Computed values

Q: What does HSE06 ΔSCF on r2SCAN+rVV10 geometries give for a surface Zr atom (bonded to 7 O, and to F of the adsorbate; 1.7 Å below the adsorbate-free surface's top heavy atom) beside intact adsorbed BF3 on hydroxylated (-111) face of monoclinic-phase ZrO2 bearing 4.5 bridging OH groups per square nanometer (coverage 0.75 per nm²) (remark: its lab check passed, but had no case like this; a bond of the surface opens; less sure for a transition metal in a compound)?
A: The ΔBE(Zr 3d5/2) vs. the substrate peak is 0.35 eV.